compound & symmetry & functional & calculated band gap E$_{g}$ [eV] & experiment \\
\hline
Pb(IO$_{3}$)$_{2}$ (lead iodate) & Pbcn & hybrid DFT (HSE06) & 3.79 & - \\
LiMn$_{3}$S$_{4}$F$_{2}$ & P$\bar{3}$m1 & hybrid DFT (HSE06) & 0.00 & - \\
anticotunnite magnesium silicide & - & hybrid DFT (HSE06) & 0.00 & Mg2Si (antifluorite, Fm-3m): band gap 0.77 eV (0 K, indirect) \\
CsNpPo2 & P63/mmc & hybrid DFT (HSE06) & 1.62 & - \\
CsCeP2S6 & P21/c & hybrid DFT (HSE06) & 3.86 & - \\
Ca$_{2}$Pt$_{4}$CuAl$_{3}$ & P$\bar{4}$m2 & DFT (r2SCAN) & 0.00 & - \\
CoPtCl$_{6}$ & C2/c & hybrid DFT (HSE06) & 3.14 & - \\
ScPtZnIn & F-43m & DFT (r2SCAN) & 0.00 & - \\
FeCuSb6 & C2/m & DFT (r2SCAN) & 0.00 & - \\
NiP$_{2}$Se$_{6}$ & C2 & hybrid DFT (HSE06) & 0.70 & - \\
V$_{2}$O$_{3}$F & Cmcm & hybrid DFT (HSE06) & 2.70 & - \\
CaAu$_{2}$Sb & Fm$\bar{3}$m & DFT (r2SCAN) & 0.00 & - \\
Ba$_{3}$Au$_{4}$P$_{2}$ & C2/m & hybrid DFT (HSE06) & 0.00 & - \\
BiRhBr6 & C2 & hybrid DFT (HSE06) & 2.26 & - \\
MgZr$_{2}$Ir$_{2}$ & Immm & DFT (r2SCAN) & 0.00 & - \\
CuFe3(PO4)4 & Pm & r2SCAN+U & 0.57 & - \\
Tl2Fe2O7 & R-3m & r2SCAN+U & 0.00 & - \\
Ca$_{2}$AlSi$_{2}$ & P4/mbm & DFT (r2SCAN) & 0.00 & - \\
FeB-type thorium monosilicide & - & hybrid DFT (HSE06) & 0.00 & - \\
Mn$_{3}$Si$_{2}$Te$_{6}$ (manganese silicon telluride) & P$\bar{3}$1c & hybrid DFT (HSE06) & 1.13 & - \\
Ni$_{7}$P$_{3}$ & R$\bar{3}$ & DFT (r2SCAN) & 0.00 & - \\
K$_{2}$Hg$_{3}$Si$_{2}$S$_{8}$ & C2 & r2SCAN+rVV10 & 1.82 & - \\
LiLaGeO$_{4}$ & Pbcn & hybrid DFT (HSE06) & 6.22 & - \\
Sr$_{3}$Al$_{2}$(SeO$_{3}$)$_{6}$ & R$\bar{3}$c & DFT (r2SCAN) & 4.38 & - \\